Calculated properties

1. Q³ α-cristobalite SiO₂(101) surface (4.9 SiOH nm⁻²), band of the bend of OH bonded to Si (the highest in wavenumber of 3 such; one mode per cell) at the reacting site before the step O-Ru(C5H5)(CO)2* + H2O → O-Ru(OH)(CO)2* + CpH (earlier: RuCpEt(CO)2 binds at O-H and loses Et as C2H6), lateral cell size 1.6 nm²: r2SCAN+rVV10 (remark: not checked against measurements) infrared intensity I_⊥ (per cell, field perpendicular to the surface plane) 51 km/mol
2. zirconium disulfide (ZrS₂) (space group P-3m1, trigonal), 1T-type polytype: r2SCAN+rVV10 a-axis lattice constant 3.676 Å, lattice constant c 5.857 Å; vs expt.: a = 3.662, c = 5.813 Å (octahedral coordination)
3. amorphous InGaZnO4 of low density (5.24 g/cm³), In atom (neighbours O at 2.08, 2.08 and 2.20 Å; nearest metal Zn at 3.04 Å; 4.01 Å from the defect) with the most spin in its sphere at an O vacancy holding one H (charge 0; as H on metal; the missing O was bonded to 2 Ga and 1 Zn; nearest metals Zn at 1.8 Å, Ga at 2.0 Å, Ga at 2.8 Å, Ga at 3.7 Å and Ga at 4.0 Å): HSE06 on r2SCAN geometries (remark: a learned potential made the glass; this form is never the stable one in HSE06) s-channel spin population in the atom's projector augmented-wave sphere 0.238 electrons, α minus β p-electron population in the atom's PAW sphere 0.087 electrons, d-projected spin population within the atomic PAW sphere 0.002 electrons
4. single Ir interstitial in amorphous sp² BN, charge state -1, E_F at midgap, averaged over the lowest-energy site of each cell: HSE06 on r2SCAN geometries (remark: not checked against measurements; the glass is a bond-switching model; the glass settled further in some cells) E_sol vs. isolated Ir atom -4.14 eV
5. beta-gallium oxide (space group C2/m, monoclinic), Cd_{Ga}, charge +1, spin 1, on the Ga site with 6 O at a mean 2.00 Å, about Cs symmetry, nucleus: O with 3 Ga at 1.89 to 2.13 Å and 1 Cd at 2.13 Å, 2.99 Å from the atom with the most spin: DD-PBE0 on HSE06 geometries ¹⁷O A_iso -16.4 MHz, anisotropic ¹⁷O hyperfine coupling constant b (A∥ = a + 2b) -21.9 MHz, N↑ − N↓ in the atom's Voronoi cell 0.262 electrons
6. Os₂Al₃ (space group I4/mmm, tetragonal), self-supporting film (orientation (001), thickness 2.83 nm), 20 atomic layers, Al termination top and bottom, bulk-truncated d_12(Al–Os) = 1.26 Å: r²SCAN (remark: this method missed its lab check on elements' work functions) work function 3.23 eV
7. bare TiN(100), F atom (bonded to Ti of the surface; one of 3 alike) of reacted ClF3 (split into Cl (on Ti) and 3 × F (on Ti)), coverage 0.86 per nm²: RPBE ΔSCF on r2SCAN+rVV10 geometries (remark: not checked against measurements; other products may be lower) ΔE_B(F 1s) + Φ(adsorbate-free surface), relative to the average over 3 F bonded to Cl in gaseous ClF₃ -6.50 eV
8. titanium disilicide (TiSi₂) (space group Cmcm, orthorhombic), Ge impurity, element-rich limits at μ_i = μ_i(pure element) or where a vacancy formation energy reaches zero, other compounds neglected: r²SCAN (remark: this method missed its lab check) equilibrium activation energy Q for diffusion via Si vacancies in the Ti-rich limit, measured from its lowest-energy site 0.86 eV, equilibrium activation energy Q for diffusion via Si vacancies in the Si-rich limit, measured from its lowest-energy site 1.57 eV
9. supported Au_2 cluster on 1L PtSe₂ (1T polytype), no reaction with the surface: r2SCAN+rVV10 (remark: this method missed its lab check) energy of the non-flat (heaped or upright) geometry referenced to the flat-lying geometry 0.01 eV
10. aqueous cleavage of the Sn-O bond of Sn(CH3)(OH)2-OSn(OH)2CH3 (a cluster model of a tin-oxo resist) by two HF, route starting with metal binding of the new group, in 1 M pre-associated etchant with 3 extra explicit solvent waters: r2SCAN-D4/SMD//B3LYP-D4 (remark: this method missed its lab check; the metal has fewer neighbors than in many solids, so may react far more easily than its film; the metal may hold too few waters; ωB97M-V's barriers on metals are below measured ones; forms with a further bridge, which can be much lower, were left out) log10 of the Eyring rate constant per bond (s⁻¹) at 25 °C and 1 M preassociated etchant 6.3
11. H-terminated Si(100)-(2×1) (one H per dimer atom), band of the wag of BH2 bonded to B (mixed with the wag of H bonded to two B; torsion of BH2 bonded to B; one mode per cell) at the reacting site after the step Si-H* + B2H6 → Si-B2H5* + H2, lateral cell size 1.2 nm²: PBEsol (remark: not checked against measurements; the product may have lower forms; rough, from few k-points) infrared intensity per cell, sum of the two in-plane polarizations 5.9 km/mol
12. reaction Al(Cp)* → Al* + (Cp)* on Al-terminated D023-ZrAl3(110): optB88-vdW//rev-vdW-DF2 (remark: this method puts whole depositions too far uphill) reaction energy for separately adsorbed reactants and products -0.07 eV
13. zinc sulfide (ZnS) (space group F-43m, cubic), under uniaxial tension along [110], all other stress components relaxed: r²SCAN relative change in volume ΔV/V_0 under 1% tensile strain 0.4 %, relative change in volume ΔV/V_0 under 2.5% tensile strain 1.0 %, relative change in volume ΔV/V_0 under 5% tensile strain 1.8 %, relative change in volume ΔV/V_0 under 7.5% tensile strain 2.6 %, relative change in volume ΔV/V_0 under 10% tensile strain 3.2 %, relative change in volume ΔV/V_0 under 12.5% tensile strain 3.8 %
14. GaAs(100)(2×2) whose outermost As dimers each bear a single H, etch step *AsH + HI(g) → I (on 2 Ga) + *AsH-H (HI splitting its H-I bond), lateral cell area of 1.28 nm²: transition-state theory on r2SCAN+rVV10 (remark: not checked against measurements) common logarithm of the reaction frequency per free site in s⁻¹ at 25 °C, gas supplied at 1 Torr -1.5, common logarithm of the reaction frequency per free site in s⁻¹ at 250 °C, gas supplied at 1 Torr 0.3, common logarithm of the reaction frequency per free site in s⁻¹ at 600 °C, gas supplied at 1 Torr 1.4, log10 of the kinetic constant in s⁻¹ for the adsorbed molecule passing over the barrier at 25 °C 2.4, log10 of the kinetic constant in s⁻¹ for the adsorbed molecule passing over the barrier at 250 °C 6.8, log10 of the kinetic constant in s⁻¹ for the adsorbed molecule passing over the barrier at 600 °C 9.2
15. Ga vacancy with added 3 H near the interface of Al₂O₃ on GaN(0001), Ga-face GaN(0001)/Al₂O₃, interface no. 1, 0.8 Å on the GaN side: HSE06 (remark: one site in one model; the defect moves or rebonds away from this site; its depth differs with its charge) total spin magnetisation in charge state +5 1 Bohr magnetons, maximum on-site spin moment from Hirshfeld partitioning, on N, charge state +5 0.56 Bohr magnetons
16. SiI₃ on Ni-terminated δ-Ni₂Si(100) (b < a < c setting) with 13.4 Si nm⁻² preadsorbed, simulation cell of 1.05 nm² in the surface plane: rev-vdW-DF2 (remark: the surface itself rearranges) d_min(Si_ads-Si_surf) 2.35 Å, longest I-Si bond length in the adsorbate 2.52 Å